AgAu$_2$InSb$_2$ [P$\bar{4}$m2, No. 115], Pb$_{Ag}$, 1 in every 4 substituted / r²SCAN / energy of substitution: 0.03 eV
TiGa(001) surface [I4$_1$/amd, No. 141], slab thickness = 19.2 Å / HSE / theoretical bandgap energy: 0.00 eV
NbSn$_2$S$_6$ [C2/m, No. 12] / HSE06+D3(BJ) / density of states N(E) averaged over approximately E$_F$ ± 0.4 eV: 0.168 states/eV per atom
K2Li2SSe [P4mm], N substituting for S, 1 in 4 / rMS-RPBEl / net spin magnetisation per cell: 0.999 μ_B / largest single-site spin moment (m$_{max}$): 0.536 μ_B
Co$_2$B$_2$O$_5$ [P$\bar{1}$, No. 2] / r²SCAN (remark: doubtful: the cell isn't fully relaxed) / largest single-site spin moment (m$_{max}$): 2.653 μ_B
Al3PAs2 [P63mc], (10-10) surface, 10.3 Å film / mBEEF / IP: 5.83 eV
BaPd$_2$Ga(10$\bar{1}$0) surface [P6$_3$/mmc, No. 194], slab thickness = 11.4 Å / HISS / density of states N(E) averaged over approximately E$_F$ ± 0.2 eV: 0.556 states/eV per atom
Sr$_2$Ag$_3$AlSn$_4$ [P$\bar{4}$m2, No. 115], Ag$_{Sn}^{×}$ (site 1 of 3), 30 atoms/cell / HISS / density of states N(E) averaged over approximately E$_F$ ± 0.4 eV: 0.237 states/eV per atom
CdO [P3m1, No. 156], Al$_{Cd}$ (site 2 of 6), 1 in every 24 substituted / r²SCAN / cell length a: 3.592 Å / unit-cell edge length c: 17.17 Å / ⟨d⟩ from the doped site to its 4 NNs: 1.808 Å / atomic volume change ΔΩ/Ω$_0$: -1.877 %
FeAsO$_4$ [P$\bar{1}$, No. 2], V$_{O}^{×}$ (site 2 of 4), supercell size: 36 atoms, reference: pure elements / vdW-DF2 (remark: doubtful: it includes the strain energy of another functional's geometry) / E$_{form}$: 1.79 eV
NbPt12Zn3 [P4/mmm] / GGA-PBEsol / density of states N(E) averaged over approximately E$_F$ ± 0.4 eV: 0.653 states/eV per atom
ScCoGa$_3$ [Pm$\bar{3}$m, No. 221] / r2SCAN+SOC / density of states N(E) averaged over approximately E$_F$ ± 0.4 eV: 0.440 states/eV per atom
Hf$_3$PtSe$_8$ [C2/m, No. 12], freestanding sheet, 2-layer-thick film / N12 / electron affinity χ: 4.57 eV
Ti$_2$CoNiSi$_2$(010) surface [Pmc2$_1$, No. 26], slab thickness = 20.7 Å / HSE / theoretical bandgap energy: 0.00 eV
RhCo$_2$(100) surface [P4/nmm, No. 129], slab thickness = 5.2 Å / optPBE-vdW / density of states N(E) averaged over approximately E$_F$ ± 0.2 eV: 1.424 states/eV per atom / spin polarization P close to the Fermi level: -33.96 % / largest single-site spin moment (m$_{max}$): 1.894 μ_B
In$_2$MnZr$_2$Se$_6$(110) surface [C2/m, No. 12], slab thickness = 10.9 Å / PBEsol+DMFT / theoretical bandgap energy: 0.76 eV
MnPt$_7$Si$_2$(100) surface [I4/mmm, No. 139], slab thickness = 5.9 Å / HSE12s (remark: not the ground state; doubtful: it includes the strain energy of another functional's geometry) / surface energy per unit area: 1.87 J/m^2
ordered Cs$_{0.5}$Rb$_{0.5}$NaS [P4mm, No. 99] / HSE / theoretical largest E$_g$ near the Fermi energy: 3.342 eV / theoretical occupied-unoccupied gap: 3.342 eV
ZrRh$_6$Ge$_4$ [P$\bar{6}$m2, No. 187] / MACE-MPA-0 (machine-learned potential) / elastic stiffness constant C$_{44}$: 88.34 GPa / Hill-averaged Poisson ratio: 0.337
Ca$_3$Sn [P6$_3$/m, No. 176], Ca$_{i}^{×}$, 24 atoms/cell / MVS / density of states N(E) averaged over approximately E$_F$ ± 0.4 eV: 0.521 states/eV per atom
Ra$_2$MgF$_6$ [I4/mmm, No. 139], V$_{Ra}^{×}$, supercell size: 45 atoms, reference: pure elements / GGA-PBEsol / E$_{form}$: 12.63 eV
RhGa$_4$(001) surface [P$\bar{4}$2$_1$c, No. 114], slab thickness = 13.0 Å / GGA-PBEsol / density of states N(E) averaged over approximately E$_F$ ± 0.2 eV: 0.303 states/eV per atom
L12 ScAl$_3$, Sc$_{Al}^{×}$, 32 atoms/cell / WC / density of states N(E) averaged over approximately E$_F$ ± 0.4 eV: 0.388 states/eV per atom
BaCaLaN$_2$ [P2/m, No. 10] / vdW-DF-cx (remark: doubtful: it includes the strain energy of another functional's geometry) / mixing energy relative to Ca$_2$LaN$_2$ and Ba$_2$LaN$_2$ in the R$\bar{3}$m structure: 10.17 meV/atom
fluorite-type PtAl2 [Fm-3m], (311) surface, 14.2 Å film / BEEF-vdW / E$_{vac}$ − E$_F$: 4.58 eV
NiCu(001) surface [C2/m, No. 12], slab thickness = 7.7 Å / LDA / density of states N(E) averaged over approximately E$_F$ ± 0.2 eV: 1.256 states/eV per atom / spin polarization P close to the Fermi level: -32.12 % / largest single-site spin moment (m$_{max}$): 0.229 μ_B
BaZn$_2$Si$_2$(100) surface [I4/mmm, No. 139], slab thickness = 4.4 Å / r²SCAN / surface energy per unit area: 0.84 J/m^2
Ba$_2$MgB$_2$S$_6$ [C2/m, No. 12] / HISS+SOC (remark: doubtful) / hole effective mass (harmonic mean over directions): 0.759 m_0
Ni6InGaN [F-43m] / LDA / density of states N(E) averaged over approximately E$_F$ ± 0.4 eV: 0.644 states/eV per atom
LuFeNO [P4/mmm, No. 123] / GGA-PBEsol / density of states N(E) averaged over approximately E$_F$ ± 0.2 eV: 0.672 states/eV per atom / Fermi-surface average of v$_F$: 2.518 10⁵ m/s / spin polarization P close to the Fermi level: -71.27 % / G$_{VRH}$: 106.2 GPa / Young's modulus E in the Hill approximation: 264.9 GPa / elastic stiffness constant C$_{11}$: 281.2 GPa
Mo3Ru2Ni [P-6m2], neutral Ni vacancy, 54-atom cell, from the pure elements / SevenNet-0 (machine-learned potential) / E$_{form}$: 2.07 eV
Y$_2$Pt$_2$Sn [P4/mbm, No. 127] / GGA-PBEsol / E$_{form}$: -1.14 eV/atom